First-principles data

DFT-PBEsol run on amorphous Ru65Nb35, melt-quenched (remark: a learned potential made the glass) finished: typical distance from each Nb atom to its closest Nb neighbor = 2.95 angstrom, typical distance from Nb to its nearest Ru neighbor = 2.55 angstrom, typical distance from each Ru atom to its closest Ru neighbor = 2.55 angstrom